Calculated properties

Crystal & System & Theory & Remark & Isotropic hyperfine constant A$_{iso}$ of ¹¹⁵In [MHz] & ¹¹⁵In hyperfine coupling tensor principal component (smallest in magnitude) [MHz] & A$_{mid}$(¹¹⁵In) (hyperfine principal value of intermediate magnitude) [MHz] & ¹¹⁵In hyperfine coupling tensor principal component (largest in magnitude) [MHz] \\
\hline
glassy InGaZnO$_{4}$ & In atom (neighbours O at 2.06, 2.07, 2.12, 2.17, 2.34 and 2.55 Å; nearest metal Ga at 2.89 Å; 3.3 Å from the defect) at interstitial H (charge 0; as H on metal; nearest metals Zn at 1.8 Å, Zn at 2.3 Å, In at 3.2 Å, Ga at 3.2 Å and In at 3.3 Å) & DFT (r2SCAN) & a learned potential made the glass; the structure isn't a minimum in HSE06; this method's Ga and In couplings were 30 to 70% too small in two measured radicals; the isotropic part lacks core polarization; this form is never the stable one in HSE06 & -15.5 & -15.1 & -15.5 & -15.8 \\